{"compound": "HfZr5Al2N2", "space_group": "Amm2, No. 38", "method": "r2SCAN", "bulk modulus B_0 [GPa]": 148}